Computed values

- O6Ta2V in Cm: r2SCAN meta-GGA mean bond length at the V site for 6-fold coordination 2.087 Å
- Nb3O10V in P1: r2SCAN meta-GGA mean bond length at the V site for 6-fold coordination 1.918 Å
- Ge3O8V in Immm: r2SCAN meta-GGA mean bond length at the V site for 6-fold coordination 1.918 Å
- TiV3O8 in C222: r2SCAN meta-GGA mean bond length at the V site for 6-fold coordination 1.918 Å
- Co2IrTaV in Cmmm: r2SCAN meta-GGA mean bond length at the V site for 6-fold coordination 2.414 Å